| crystal | space group | functional | remark | result | experiment |
|---|---|---|---|---|---|
| CsCu3Co4Mn2O12 | P-1 | r²SCAN+U | the magnetic order is undecided | largest atomic moment 2.63 μB; magnetisation 0.26 T; lead of parallel spins over the best other order 0.0 meV per magnetic atom | - |
| full-Heusler Co2HfSn | - | r²SCAN | - | largest atomic moment 1.23 μB; magnetisation 0.39 T; size of the spin polarisation at Fermi level 100 %; lead of parallel spins over the best other order 126 meV per magnetic atom | saturation moment per atom 0.388 μB (at 4.2 or 5 K) |
| NiCr2O7 | Pa-3 | r²SCAN+U | - | largest atomic moment 1.68 μB; magnetisation 0.00 T; lead of parallel spins over the best other order -4 meV per magnetic atom | - |
| FeCr2N3 | C2/m | r²SCAN | - | largest atomic moment 3.58 μB; magnetisation 0.00 T; lead of parallel spins over the best other order -194.7 meV per magnetic atom | - |